DFT results

Calculations on LiW6Se8 (R-3) with vdW-DF-cx yield a density of states within about 0.4 eV of the Fermi level of 0.490 states/eV per atom. With DFT-PBE, we obtain for LaSc6AlN8 (No. 25) a density of states within about 0.4 eV of the Fermi level of 0.054 states/eV per atom. With DFT-r2SCAN, we obtain for HfMn3Fe3SiGe5 (No. 3) ((100)-plane biaxial strain: -0.8%) a density of states within about 0.4 eV of the Fermi level of 0.494 states/eV per atom, a spin polarisation near the Fermi level of 0.94 % and a largest spin moment on one atom of 2.596 μB. With DFT-r2SCAN, we obtain for Co2OS (No. 115) (FM) a density of states within about 0.4 eV of the Fermi level of 0.732 states/eV per atom, a spin polarisation near the Fermi level of -84.43 % and a largest spin moment on one atom of 0.973 μB. Calculations on CoGa3 (No. 136) with DFT-PBE yield a density of states within about 0.4 eV of the Fermi level of 0.344 states/eV per atom. With DFT-PBE, we obtain for Mn6Pt5Co (No. 47) a density of states within about 0.4 eV of the Fermi level of 0.583 states/eV per atom, a spin polarisation near the Fermi level of 2.76 % and a largest spin moment on one atom of 3.840 μB. With rev-vdW-DF2, we obtain for Al4B2N3Sb3 (No. 156) (at the lattice parameters of Al4B2N3As3) a density of states within about 0.4 eV of the Fermi level of 0.263 states/eV per atom. With DFT-PBEsol, we obtain for TiTa3Co8 (No. 115) ((001)-plane biaxial strain: -1%) a density of states within about 0.4 eV of the Fermi level of 1.382 states/eV per atom, a spin polarisation near the Fermi level of -9.57 %, a largest spin moment on one atom of 0.297 μB and a mean in-plane stress, positive in tension of -4.427 GPa. Calculations on Ge5Sn (No. 10) with DFT-PBEsol yield a density of states within about 0.4 eV of the Fermi level of 0.077 states/eV per atom. Calculations on Nb3Si (No. 82) ((001)-plane biaxial strain: -0.75%) with AM05 yield a density of states within about 0.4 eV of the Fermi level of 0.811 states/eV per atom. With DFT-r2SCAN, we obtain for MgCdCu2O4 (Pm) (Pm order with 46% unlike pairs) a density of states within about 0.4 eV of the Fermi level of 0.389 states/eV per atom, a spin polarisation near the Fermi level of -71.74 % and a largest spin moment on one atom of 0.610 μB. Calculations on Si2CGe (No. 156) with optB86b-vdW yield a density of states within about 0.4 eV of the Fermi level of 0.228 states/eV per atom. Calculations on CoNiSi4 (C2/m) with DFT (LDA) yield a density of states within about 0.4 eV of the Fermi level of 0.186 states/eV per atom. Calculations on Ti2NbW3Al10 (No. 99) ((110)-plane biaxial strain: -1.5%) with DFT-PBE yield a density of states within about 0.4 eV of the Fermi level of 0.477 states/eV per atom. With DFT-PBEsol, we obtain for Ti4CN3 (No. 47) a density of states within about 0.4 eV of the Fermi level of 0.358 states/eV per atom, a shear modulus (Hill average) of 205.6 GPa and a Young's modulus (Hill average) of 499.8 GPa. With vdW-DF-cx, we obtain for TaNb4CrN6 (P3m1) (+1.6% uniaxial strain along [11-20]) a density of states within about 0.4 eV of the Fermi level of 0.303 states/eV per atom, an energy relative to the unstrained cell of 4.268 meV/atom and a uniaxial stress, positive in tension of 8.189 GPa. Calculations on Au5Cu3Sn8 (P-3m1) with DFT-PBEsol yield a density of states within about 0.4 eV of the Fermi level of 0.348 states/eV per atom. Calculations on BaHfNi4Al6 (No. 191) ((0001)-plane biaxial strain: -1.2%) with DFT (LDA) yield a density of states within about 0.4 eV of the Fermi level of 0.563 states/eV per atom. Calculations on Ti5VO10 (No. 38) with DFT-PBEsol yield a density of states within about 0.4 eV of the Fermi level of 0.585 states/eV per atom, a spin polarisation near the Fermi level of 51.55 % and a largest spin moment on one atom of 1.525 μB. With DFT-r2SCAN, we obtain for Ti5V3Si8 (Cmmm) (+3% uniaxial strain along [001]) a density of states within about 0.4 eV of the Fermi level of 0.657 states/eV per atom. With vdW-DF-cx, we obtain for MnFe2Co2Ni7 (No. 115) a density of states within about 0.4 eV of the Fermi level of 0.910 states/eV per atom, a spin polarisation near the Fermi level of -26.96 % and a largest spin moment on one atom of 3.015 μB. With rVV10, we obtain for W2SnReS8 (P3m1) a density of states within about 0.4 eV of the Fermi level of 0.276 states/eV per atom. With DFT-r2SCAN, we obtain for SnSi2CGe2 (No. 156) (remark: doubtful) a density of states within about 0.4 eV of the Fermi level of 0.092 states/eV per atom. With vdW-DF-cx, we obtain for stage-2 LiC12 a density of states within about 0.4 eV of the Fermi level of 0.125 states/eV per atom. Calculations on TaMo3S8 (No. 44) ((010)-plane biaxial strain: +1.5%) with r2SCAN+D3(BJ) yield a density of states within about 0.4 eV of the Fermi level of 0.243 states/eV per atom, an energy relative to the unstrained cell of 6.609 meV/atom and a mean in-plane stress, positive in tension of 4.018 GPa. With DFT-r2SCAN, we obtain for AgSe (No. 225) (remark: doubtful) a density of states within about 0.4 eV of the Fermi level of 0.463 states/eV per atom. Calculations on TaNbN2 (Cm) with DFT-PBE yield a density of states within about 0.4 eV of the Fermi level of 0.090 states/eV per atom and an energy relative to the Imm2 order with 58% unlike pairs of -1.071 meV/atom. Calculations on W3VS6Se2 (No. 44) with GFN1-xTB (tight binding) yield a density of states within about 0.4 eV of the Fermi level of 0.457 states/eV per atom. With DFT-PBE, we obtain for monoclinic CoSb2 (No. 14) ((001)-plane biaxial strain: +2%) a density of states within about 0.4 eV of the Fermi level of 0.293 states/eV per atom. With PW91, we obtain for HfWN2 (No. 12) a density of states within about 0.4 eV of the Fermi level of 0.324 states/eV per atom. With DFT-PBEsol, we obtain for MgRh6P4 (No. 187) (+2% (0001) biaxial strain, out-of-plane dimension fixed) a density of states within about 0.4 eV of the Fermi level of 0.462 states/eV per atom, an energy relative to the unstrained cell of 16.31 meV/atom and a mean in-plane stress, positive in tension of 9.410 GPa. Calculations on SnCuO2 (Pm) with DFT-PBE yield a density of states within about 0.4 eV of the Fermi level of 0.382 states/eV per atom.